Calculated properties

the oxidation of the Ge–Si bond in SiGe (modeled as a GeH(OH)₂-SiH₃ cluster) by H₂O₂ together with F⁻ in aqueous solution (3 explicit H2O added, c(etchant) = 1 mol/L, etchant parts already associated, alternative path other than the lowest, multistep oxidation) was studied in ωB97M-V/C-PCM//B3LYP-D4 (remark: this method missed its lab check; rough, as a constrained structure stands in for a saddle; ωB97M-V's barriers for Ge and SiGe are far above those from measured etch rates), where its Gibbs energy barrier at 25 °C (largest rise from the reactants or any minimum reached first) equals 66.1 kJ/mol.
Within PBE0-D3(BJ)/SMD//B3LYP-D4, the aqueous cleavage of the Ge-Ge bond of GeH-Ge at a corner of a ten-atom cage cut from germanium and capped with H, as on a (111) face (a cluster model of germanium) by HF (3 additional explicit H₂O, etchant at 1 mol L⁻¹, alternative pathway (direct, no adduct) rather than the lowest found) (remark: this method missed its lab check; rough, as a constrained structure stands in for a saddle; ωB97M-V's barriers for Ge and SiGe are far above those from measured etch rates) is found to have a Gibbs energy barrier at 25 °C (largest rise from the reactants or any minimum reached first) of 189.1 kJ/mol.
Within r2SCAN-D4/SMD//B3LYP-D4, the aqueous cleavage of the Sn-O bond of Sn(OH)₃-OZn(OH)(H₂O)₂ (a cluster model of an oxide of In, Ga, Zn or Sn, such as IGZO or ITO) by H₃PO₄ (3 additional explicit H₂O, etchant at 1 mol L⁻¹, path starting with binding of the new group at the metal center) (remark: this method missed its lab check; the metal has fewer neighbors than in many solids, so may react far more easily than its film; the metal may hold too few waters; ωB97M-V's barriers on metals are below measured ones; forms with a further bridge, which can be much lower, were left out) is found to have a Gibbs energy barrier at 25 °C (largest rise from the reactants or any minimum reached first) of 47.2 kJ/mol and a log10 of the Eyring rate per bond in s⁻¹ (25 °C, 1 mol/L of etchant) of 4.5.
Within r2SCAN-D4/SMD//B3LYP-D4, Ge–O bond breaking by H₃PO₄(aq) in the oxide of SiGe modeled as a Ge(OH)F₂-OSiH₃ cluster (microsolvated by 3 extra waters, 1 mol/L etchant, associative route, not the most favorable path found) (remark: this method missed its lab check) is found to have a Gibbs energy barrier at 25 °C (largest rise from the reactants or any minimum reached first) of 43.5 kJ/mol.
the attack of HF₂⁻(aq) that breaks the In–O bond of In(OH)₂(H₂O)-OSi(OH)₃ (a cluster representing indium silicate) (3 additional explicit water molecules, 1 M etchant, alternative to the lowest pathway found, incoming group binds to the metal first) was studied in ωB97M-V/SMD//B3LYP-D4 (remark: this method missed its lab check; the metal has fewer neighbors than in many solids, so may react far more easily than its film; the metal may hold too few waters; ωB97M-V's barriers on metals are below measured ones; forms with a further bridge, which can be much lower, were left out), where its Gibbs energy barrier at 25 °C (largest rise from the reactants or any minimum reached first) equals 41.2 kJ/mol.
Si-O bond cleavage in Si(OH)₃-OH by HF in aqueous solution (explicit solvation by 4 further H2O, 1 mol dm⁻³ etchant, by an associative mechanism) was studied in DLPNO-CCSD(T)/CBS//B3LYP-D4 plus ωB97M-V/SMD solvation (remark: this method missed its lab check), where its Gibbs energy barrier at 25 °C (largest rise from the reactants or any minimum reached first) equals 71.0 kJ/mol and its log10 of the Eyring rate per bond in s⁻¹ (25 °C, 1 mol/L of etchant) equals 0.4.
Within ωB97M-V/C-PCM//B3LYP-D4, the aqueous cleavage of the Si-Si bond of Si(OH)3-SiH2PH2 (a cluster model of phosphorus-doped silicon) by HF (explicit solvation by 3 further H2O, 1 mol dm⁻³ etchant, by an associative mechanism) (remark: this method missed its lab check) is found to have a Gibbs energy barrier at 25 °C (largest rise from the reactants or any minimum reached first) of 79.5 kJ/mol and a log10 of the Eyring rate per bond in s⁻¹ (25 °C, 1 mol/L of etchant) of -1.1.
the aqueous cleavage of the Si-O bond of SiF3-OSi(OH)3 (a cluster model of SiO2) by HF (6 further explicit waters, etchant at 1 mol/L, associative path) was studied in ωB97M-V/C-PCM//B3LYP-D4 (remark: this method missed its lab check), where its Gibbs energy barrier at 25 °C (largest rise from the reactants or any minimum reached first) equals 36.4 kJ/mol and its log10 of the Eyring rate per bond in s⁻¹ (25 °C, 1 mol/L of etchant) equals 6.4.
the aqueous cleavage of the Ti-O bond of Ti(OH)F2-OTi(OH)3 (a cluster model of TiO2) by F⁻ (3 further explicit waters, etchant at 1 mol/L, a path on which the metal first binds the new group) was studied in LC-ωPBE-D3(BJ)/SMD//B3LYP-D4 (remark: this method missed its lab check; the metal has fewer neighbors than in many solids, so may react far more easily than its film; the metal may hold too few waters; ωB97M-V's barriers on metals are below measured ones; forms with a further bridge, which can be much lower, were left out), where its Gibbs energy barrier at 25 °C (largest rise from the reactants or any minimum reached first) equals 37.7 kJ/mol and its log10 of the Eyring rate per bond in s⁻¹ (25 °C, 1 mol/L of etchant) equals 6.2.
the oxidation of the Si-Si bond in the silicon cluster model SiH₂(SiH₃)-SiH₃ by aqueous H₂O₂/NH₃ (3 explicit H2O added, c(etchant) = 1 mol/L, etchant parts already associated, alternative path other than the lowest, multistep oxidation) was studied in LC-ωPBE-D3(BJ)/SMD//B3LYP-D4 (remark: this method missed its lab check; rough, as a constrained structure stands in for a saddle), where its Gibbs energy barrier at 25 °C (largest rise from the reactants or any minimum reached first) equals 117.4 kJ/mol.
Within LC-ωPBE-D3(BJ)/SMD//B3LYP-D4, the aqueous oxidation of the SiF-Si back bond at a corner site of an H-capped Si10 cluster modelling silicon (111), by H₂O₂ with HF (3 additional explicit water molecules, 1 M preassociated etchant, stepwise oxidation) (remark: this method missed its lab check) is found to have a Gibbs energy barrier at 25 °C (largest rise from the reactants or any minimum reached first) of 101.5 kJ/mol and a log10 of the Eyring rate per bond in s⁻¹ (25 °C, 1 mol/L of preassociated etchant) of -5.0.
Within DLPNO-CCSD(T)/CBS//B3LYP-D4 plus ωB97M-V/SMD solvation, Si–N bond rupture upon H₃PO₄ attack on the silicon nitride model compound Si(NH₂)₂(OH)-NHSiH₃ in aqueous media (3 additional explicit water molecules, 1 M etchant, associative mechanism, second alternative to the lowest pathway found) (remark: this method missed its lab check; ωB97M-V's Si-N barriers are far below those from measured etch rates) is found to have a Gibbs energy barrier at 25 °C (largest rise from the reactants or any minimum reached first) of 70.3 kJ/mol.